{"formula": "monoclinic Ac4CuO7", "sg": "#12", "xc": "r2SCAN meta-GGA", "m_h* (∥ b) [m_e]": 0.24, "m_h at 3° to [100] [m_e]": 4.1}
{"formula": "triclinic NaCoHP2O7", "sg": "#1", "xc": "HSE06 hybrid DFT", "max. abs. magnetic moment per Co atom (within atomic spheres) [Bohr magnetons]": 2.65}
{"formula": "monoclinic MgV3O8", "sg": "#14", "xc": "r²SCAN+U", "incompressibility [GPa]": 104}
{"formula": "SmCdGa", "sg": "P-62m", "xc": "r2SCAN meta-GGA", "reflection dip wavelength λ_dip [nm]": 670, "reflectance at the dip minimum [%]": 53}
{"formula": "Ti2W4Al3C3", "sg": "C2/c", "xc": "r2SCAN meta-GGA", "ρλ along the worst axis [×10⁻¹⁶ Ω m²]": 37.1}
{"formula": "orthorhombic Ag2GaAl", "sg": "#25", "xc": "r2SCAN meta-GGA", "elastic stiffness C11 [GPa]": 149, "elastic stiffness C12 [GPa]": 74.9, "elastic stiffness C13 [GPa]": 62.0, "elastic stiffness C22 [GPa]": 123, "elastic stiffness C23 [GPa]": 70.8, "elastic stiffness C33 [GPa]": 167}
{"formula": "monoclinic Fe3Se4S2", "sg": "#6", "xc": "r2SCAN meta-GGA", "elastic stiffness C46 [GPa]": -16.5}
{"formula": "Zr4GeP", "sg": "P4/mcc", "xc": "r2SCAN meta-GGA", "incompressibility [GPa]": 134}
{"formula": "trigonal Rb3Sr2CaCl9", "sg": "#164", "xc": "r²SCAN+rVV10", "E_f [eV per atom]": -2.60}
{"formula": "monoclinic Sr3Zn4Ge2", "sg": "#12", "xc": "r2SCAN meta-GGA", "mean atomic volume [A^3/atom]": 24.6}
{"formula": "cubic MnRh2Se4", "sg": "#227", "xc": "r²SCAN shifted to the HSE06 gap", "static index of refraction (electronic only)": 3.57, "ε_∞": 12.7, "optical constant n at 589 nm": 4.22, "direct absorption onset at α = 1 μm⁻¹ [eV]": 1.53, "theoretical absorption onset relative to the band gap [eV]": 0.08, "direct absorption onset at α = 10 μm⁻¹ [eV]": 1.77}
{"formula": "cubic CuPF6", "sg": "#225", "xc": "HSE06 hybrid DFT", "theoretical E_g [eV]": 3.48}
{"formula": "rhombohedral MgGa2SnO6", "sg": "#146", "case": "Sn-119 Mossbauer data", "xc": "r2SCAN meta-GGA", "δ(Sn) relative to CaSnO3 or SnO2 [mm/s]": 0.19, "QS(Sn) [mm/s]": -0.31, "electric field gradient V_zz at Sn [×10²¹ V/m²]": 3.76, "η_Q(Sn)": 0.00}
{"formula": "cubic Li4MnI6F", "sg": "#216", "xc": "r2SCAN meta-GGA", "T_Curie [K]": 206, "magnetic transition temperature (MFA) [K]": 258, "Weiss constant θ [K]": 258, "bandwidth of spin-wave excitations [meV]": 45}
{"formula": "orthorhombic Sc3Ir2Ga9", "sg": "#71", "xc": "r2SCAN meta-GGA", "optical dielectric constant (real part, 633 nm)": 9.6, "dielectric loss factor ε″ at 633 nm wavelength": 26}
{"formula": "tetragonal ScMn2Pd9", "sg": "#123", "xc": "r2SCAN meta-GGA", "remark": "metallic, and in good metals electrons carry most of the heat", "Pugh's ratio B/G": 2.75, "longitudinal speed of sound [km s⁻¹]": 4.84, "sound velocity v_T (shear mode) [km s⁻¹]": 2.40, "mean sound speed [km s⁻¹]": 2.69, "θ_D [K]": 324, "minimum lattice contribution to the thermal conductivity [W/m-K]": 0.88}